DFT results

| crystal | space group | theory | result |
|---|---|---|---|
| Co2PtSn4 | R-3m, rhombohedral | r2SCAN | magnitude of the Co spin magnetic moment with spin-orbit coupling 0.66 μB |
| K2EuTa2O7 | I4/mmm | r2SCAN | magnitude of the Eu spin magnetic moment with spin-orbit coupling 6.67 μB |
| FeAuO4 | I41md, tetragonal | r²SCAN+U | magnitude of the Fe spin magnetic moment with spin-orbit coupling 3.87 μB |
| Ba2LuNpO6 | Fm-3m, cubic | r²SCAN+U | magnitude of the Np spin magnetic moment with spin-orbit coupling 1.70 μB |
| Ce2AuSi3 | P-6m2 | r2SCAN | magnitude of the Ce spin magnetic moment with spin-orbit coupling 0.81 μB |
| Cu3(TeO3)2Cl2 | C2/m, monoclinic | r²SCAN+U+rVV10 | magnitude of the Cu spin magnetic moment with spin-orbit coupling 0.69 μB |
| MgMnIr2 | P4/mmm, tetragonal | r2SCAN | magnitude of the Mn spin magnetic moment with spin-orbit coupling 3.56 μB |
| NaSc2UO6 | R3 | r²SCAN+U | magnitude of the U spin magnetic moment with spin-orbit coupling 0.83 μB; total spin moment (SOC included) 0.93 μB per formula unit |